1. Si (Fd-3m), interstitial Cu at the Frank partial of interstitial type, Burgers vector 1/3⟨111⟩, line along ⟨110⟩, fault plane (111), core structure: 5/7 ring, with every atom fourfold, one defect per 15.4 Å of line: HSE06 on r2SCAN geometries (remark: the same calculation in r2SCAN missed its lab check) binding energy to the dislocation (positive = attractive) at a Fermi level 0.19 eV above the VBM 0.49 eV, binding energy to the dislocation (positive = attractive) at a Fermi level 0.8 eV above the VBM 0.54 eV